We ran r2SCAN+rVV10 in VASP on a cluster of 4 Al atoms on a MoTe$_{2}$ monolayer (adsorbed without reacting with the surface) (remark: this method missed its lab check) and found that its heaped or upright form energy, taken relative to the flat-lying form is 0.46 eV. When an adsorbed molybdenum cluster of 5 atoms on clean monoclinic WO$_{3}$(001) (adsorbed without reacting with the surface) is calculated with r2SCAN+rVV10 (remark: this method missed its lab check; the flat form isn't level), the heaped or upright form energy, taken relative to the flat-lying form is -1.24 eV. We ran HSE06+D3(BJ)//r2SCAN+rVV10 on an adsorbed niobium cluster of 6 atoms on clean monoclinic HfO$_{2}$($\bar{1}$11) (adsorbed without reacting with the surface) (remark: the same calculation in r2SCAN+rVV10 missed its lab check; the flat form isn't level) and found that its heaped or upright form energy, taken relative to the flat-lying form is -0.95 eV. When Mg_3 cluster on α-cristobalite SiO$_{2}$(101) with 4.9 single silanols per nm² (adsorbed without reacting with the surface) is calculated with DFT-PBEsol (remark: the same calculation in r2SCAN+rVV10 missed its lab check; may include a change of the surface itself), the heaped or upright form energy, taken relative to the flat-lying form is 0.05 eV. When Ag_6 cluster on β-Si$_{3}$N$_{4}$(10$\bar{1}$0) with 4.5 NH$_{2}$ and 4.5 NH groups per nm² (adsorbed without reacting with the surface) is calculated with HSE06+D3(BJ)//r2SCAN+rVV10 (remark: the same calculation in r2SCAN+rVV10 missed its lab check; may include a change of the surface itself), the heaped or upright form energy, taken relative to the flat-lying form is -0.07 eV. We ran RPBE on a cluster of 6 Nb atoms on adsorbate-free tetragonal W$_{2}$N(001) isostructural with β-Mo$_{2}$N (adsorbed without reacting with the surface) (remark: the same calculation in r2SCAN+rVV10 missed its lab check; a larger cell may hold a lower, longer shape; rests on an intact structure that is metastable against reacting with the surface; the surface is metastable, as it has a lower form) and found that its heaped or upright form energy, taken relative to the flat-lying form is 0.44 eV. When a 3-atom Sb cluster on bare TiC(100) (unreacted with the surface) is calculated with DFT-PBEsol (remark: the same calculation in r2SCAN+rVV10 missed its lab check), the heaped or upright form energy, taken relative to the flat-lying form is 1.49 eV. When a supported Fe_6 cluster on bare AlN(10$\bar{1}$0) (adsorbed without reacting with the surface) is calculated with DFT-PBEsol (remark: the same calculation in r2SCAN+rVV10 missed its lab check; a larger cell may hold a lower, longer shape; the flat form isn't level), the heaped or upright form energy, taken relative to the flat-lying form is 0.18 eV. We ran HSE06+D3(BJ)//r2SCAN+rVV10 on a cluster of 4 Nb atoms on a MoSe$_{2}$ monolayer (adsorbed without reacting with the surface) (remark: the same calculation in r2SCAN+rVV10 missed its lab check) and found that its heaped or upright form energy, taken relative to the flat-lying form is -0.75 eV. When a cluster of 4 Sn atoms on a WS$_{2}$ monolayer (adsorbed without reacting with the surface) is calculated with DFT-PBEsol (remark: the same calculation in r2SCAN+rVV10 missed its lab check; the flat form isn't level), the heaped or upright form energy, taken relative to the flat-lying form is 0.02 eV. We ran RPBE on adsorbed Sb cluster of size n = 6 on Ag(111) (adsorbed without reacting with the surface) (remark: the same calculation in r2SCAN+rVV10 missed its lab check; a larger cell may hold a lower, longer shape) and found that its heaped or upright form energy, taken relative to the flat-lying form is 0.66 eV. We ran HSE06+D3(BJ)//r2SCAN+rVV10 on 2-atom Sb cluster on the clean buckled-dimer Ge(100)-p(2×2) surface (adsorbed without reacting with the surface) (remark: the same calculation in r2SCAN+rVV10 missed its lab check) and found that its heaped or upright form energy, taken relative to the flat-lying form is 2.84 eV. When 2-atom Pd cluster on the clean buckled-dimer Si(100)-p(2×2) surface (adsorbed without reacting with the surface) is calculated with DFT-PBEsol (remark: the same calculation in r2SCAN+rVV10 missed its lab check; an atom lies within the surface), the heaped or upright form energy, taken relative to the flat-lying form is 0.82 eV. We ran RPBE on Zn_5/NH-TiN(111) (full NH layer on the next N sites) (adsorbed without reacting with the surface) (remark: the same calculation in r2SCAN+rVV10 missed its lab check; an idealized termination) and found that its heaped or upright form energy, taken relative to the flat-lying form is -0.13 eV. When a 5-atom Ni cluster on bare wurtzite ZnO(10-10) (unreacted with the surface) is calculated with DFT-PBEsol (remark: the same calculation in r2SCAN+rVV10 missed its lab check), the heaped or upright form energy, taken relative to the flat-lying form is -0.46 eV. When adsorbed Zn cluster of size n = 4 on Ir(111) (adsorbed without reacting with the surface) is calculated with r2SCAN+rVV10 (remark: this method missed its lab check; a larger cell may hold a lower, longer shape), the heaped or upright form energy, taken relative to the flat-lying form is 1.11 eV. We ran rev-vdW-DF2 on a supported Sb_6 cluster on bare GaAs(110) (adsorbed without reacting with the surface) (remark: the same calculation in r2SCAN+rVV10 missed its lab check) and found that its heaped or upright form energy, taken relative to the flat-lying form is -0.41 eV. When a cluster of 4 manganese atoms on the ruthenium (0001) surface with a quarter monolayer of oxygen ordered (2×2) in hcp hollow sites (adsorbed without reacting with the surface) is calculated with DFT-PBEsol (remark: the same calculation in r2SCAN+rVV10 missed its lab check; a larger cell may hold a lower, longer shape; rests on an intact structure that is metastable against reacting with the surface), the heaped or upright form energy, taken relative to the flat-lying form is 1.34 eV. When a 6-atom Nb cluster on bare θ-TaN(0001), ending in Ta (unreacted with the surface) is calculated with DFT-PBEsol (remark: the same calculation in r2SCAN+rVV10 missed its lab check; a larger cell may hold a lower, longer shape), the heaped or upright form energy, taken relative to the flat-lying form is 0.35 eV. We ran r2SCAN+rVV10 on adsorbed Bi cluster of size n = 5 on Pt(111) (adsorbed without reacting with the surface) (remark: this method missed its lab check; a larger cell may hold a lower, longer shape; the program warned about an electronic state) and found that its heaped or upright form energy, taken relative to the flat-lying form is 2.47 eV. We ran HSE06+D3(BJ)//r2SCAN+rVV10 on Zn2 adsorbed on single-layer 1T-HfS$_{2}$ (adsorbed without reacting with the surface) (remark: the same calculation in r2SCAN+rVV10 missed its lab check; the program warned about an electronic state) and found that its heaped or upright form energy, taken relative to the flat-lying form is 0.05 eV. When Au_2/(2×1)-O/Mo(110) (θ_O = 0.5 ML, O at 3-fold hollow sites) (adsorbed without reacting with the surface) is calculated with DFT-PBEsol (remark: the same calculation in r2SCAN+rVV10 missed its lab check), the heaped or upright form energy, taken relative to the flat-lying form is 1.41 eV. When supported Ni_5 on the bare CoSi$_{2}$(111) surface terminated by the Si-Co-Si trilayer (adsorbed without reacting with the surface) is calculated with r2SCAN+rVV10 (remark: this method missed its lab check; a larger cell may hold a lower, longer shape; rests on an intact structure that is metastable against reacting with the surface; the flat form isn't level), the heaped or upright form energy, taken relative to the flat-lying form is 2.80 eV. We ran HSE06+D3(BJ)//r2SCAN+rVV10 on Mo_6 on clean hexagonal La$_{2}$O$_{3}$(0001) (adsorbed without reacting with the surface) (remark: the same calculation in r2SCAN+rVV10 missed its lab check; the flat form isn't level) and found that its heaped or upright form energy, taken relative to the flat-lying form is 0.15 eV. We ran r2SCAN+rVV10 on a supported Al_6 cluster on bare RuAl(110) (adsorbed without reacting with the surface) (remark: this method missed its lab check; a larger cell may hold a lower, longer shape; the program warned about an electronic state; the slab's magnetism may be an artefact) and found that its heaped or upright form energy, taken relative to the flat-lying form is 1.31 eV. When an adsorbed rhodium cluster of 4 atoms on clean monoclinic ZrO$_{2}$($\bar{1}$11) (adsorbed without reacting with the surface) is calculated with HSE06+D3(BJ)//r2SCAN+rVV10 (remark: the same calculation in r2SCAN+rVV10 missed its lab check), the heaped or upright form energy, taken relative to the flat-lying form is -0.65 eV. When Nb5 cluster adsorbed on clean alpha-Al$_{2}$O$_{3}$(0001) (adsorbed without reacting with the surface) is calculated with DFT-PBEsol (remark: the same calculation in r2SCAN+rVV10 missed its lab check; the flat form isn't level), the heaped or upright form energy, taken relative to the flat-lying form is 0.07 eV. When a supported cluster of 6 bismuth atoms on bare β-Mo$_{2}$N(001) (adsorbed without reacting with the surface) is calculated with RPBE (remark: the same calculation in r2SCAN+rVV10 missed its lab check; a larger cell may hold a lower, longer shape), the heaped or upright form energy, taken relative to the flat-lying form is 1.54 eV. We ran r2SCAN+rVV10 on a 5-atom Sn cluster on bare C54 TiSi$_{2}$, (001) face (adsorbed without reacting with the surface) (remark: this method missed its lab check; rests on an intact structure that is metastable against reacting with the surface; the thin slab distorts; the surface is metastable, as it has a lower form) and found that its heaped or upright form energy, taken relative to the flat-lying form is 1.40 eV. We ran HSE06+D3(BJ)//r2SCAN+rVV10 on a supported Sn_6 cluster on SiC(0001) (4H polytype, one terminal H on every top Si site) (adsorbed without reacting with the surface) (remark: the same calculation in r2SCAN+rVV10 missed its lab check) and found that its heaped or upright form energy, taken relative to the flat-lying form is -1.29 eV. When a supported Cu_4 cluster on bare IrO$_{2}$(110) (adsorbed without reacting with the surface) is calculated with RPBE (remark: the same calculation in r2SCAN+rVV10 missed its lab check; may include a change of the surface itself; the thin slab distorts), the heaped or upright form energy, taken relative to the flat-lying form is 0.84 eV. We ran r2SCAN+rVV10 on Mn2 adsorbed on single-layer 1T-PtSe$_{2}$ (adsorbed without reacting with the surface) (remark: this method missed its lab check; rests on an intact structure that is metastable against reacting with the surface; the heaped form may be barely stable, or a saddle; its magnetic state differs between methods; the flat form isn't level) and found that its heaped or upright form energy, taken relative to the flat-lying form is 1.76 eV.